First-principles data

At the PET-OMat-S (machine-learned potential) level, a neutral Cu vacancy (site 1 of 3) in PtCu6 in R-3m (28-atom cell, Cu-rich) shows a formation energy of 0.9 eV.
At the GGA-PBEsol level, AgAuZr$_6$ in I4/mmm shows a formation energy of -0.2 eV/atom.
According to GGA-PBEsol, neutral silicon on the germanium site in Ni$_3$Ti$_3$Ge$_2$Si in P-62m (27-atom cell) has a density of states within about 0.4 eV of the Fermi level of 0.708 states/eV per atom.
At the r²SCAN+D3(BJ) level, an ultrathin sheet of ordered Hf$_{0.5}$Zr$_{0.5}$S$_{1.5}$Te$_{0.5}$ in Pm (1 layer) shows a cleavage energy of 0.3 J/m2.